Calculated properties

ZnCdC2O6 in R-3, no. 148; PET-OMat-S (machine-learned potential); mixing energy relative to CdCO3 and ZnCO3 in the R-3c structure 0.212 meV atom⁻¹